Computed values

Task: estimate the DD-PBE0 on HSE06 geometries result for the point defect Pt_Al in wurtzite aluminium nitride [P63mc, hexagonal] (charge 0, spin 3/2, about C3v symmetry, nucleus: Al with 4 N at 1.88 to 1.89 Å, 3.14 Å from the atom with the most spin, mean of 3 alike).
Answer: e²qQ/h of ²⁷Al 2.39 MHz and Voronoi spin population of the atom 0.008 electrons

Q: What does DD-PBE0 on HSE06 geometries give for the point defect Ni_Al in alpha-aluminum(III) oxide [R-3c, rhombohedral] (charge -1, spin 1, about C3 symmetry, nucleus: Al with 6 O at 1.83 to 2.01 Å, 2.76 Å from the atom with the most spin, mean of 3 alike)?
A: The e²qQ/h of ²⁷Al is 1.73 MHz and the Voronoi spin population of the atom is -0.001 electrons.